Compound	System	Method	Remark	Result
Ru(0001)-p(2×2)-O (θ = 1/4, hcp sites)	C atom (in C8H20N2Si; bonded to 3 H and C; one of 4 alike) of reacted SiH2(NEt2)2 (split into C8H20N2Si (on O and Ru) and 2 × H (on Ru)), adsorption density 0.57 nm⁻²	r2SCAN+rVV10	other products may be lower	bond length C-H 1.09 Å; bond length C-C 1.52 Å; height above the adsorbate-free surface's top heavy atom 3.7 Å
Ga-Zn-O in the amorphous phase (Ga:Zn at. ratio 1:5)	O atom (bonded to 1 Ga and 3 Zn; 3.43 Å from the defect) at interstitial H (charge -1; as a hydroxyl; nearest metals Zn at 2.4 Å, Ga at 2.4 Å, Zn at 2.5 Å, Zn at 2.7 Å and Zn at 2.7 Å)	HSE06 on r2SCAN geometries	such values missed their lab check; a learned potential made the glass; metals trap two of the electrons, and in HSE06 such forms are almost never as stable as charge +1; includes a lasting rearrangement of the glass	quadrupole coupling C_Q of ¹⁷O 2.91 MHz